{"formula": "polar orthorhombic (Pca21) HfO2 with Al on 12.5% of the cation sites and compensating vacancies on 3.12% of the O sites", "case": "(111) film at -2% biaxial strain, one quasi-random Hf28Al4O62 cell, uniform polarization reversal with the polar and spacer layers swapping roles", "xc": "r²SCAN+rVV10", "remark": "not checked against measurements; a more distorted form of the stress-free polar phase is lower", "energy of the switched state relative to the initial state, with the dopant sites unchanged [meV per formula unit]": -21.1, "spontaneous polarization P_s (half the switched charge along c) [μC/cm²]": 38.2, "out-of-plane component of the spontaneous polarization (P_s) [μC/cm²]": 22.8}
{"formula": "polar o-ZrO2 co-doped on the cation sublattice with Mg (3.12%) and Ta (6.25%)", "case": "zero stress, single Zr29Ta2MgO64 SQS cell, homogeneous polarization switching with polar and spacer layers interchanged", "xc": "r2SCAN", "remark": "not checked against measurements", "energy of the switched state relative to the initial state, with the dopant sites unchanged [meV per formula unit]": -1.5, "spontaneous polarization P_s (half the switched charge along c) [μC/cm²]": 51.1}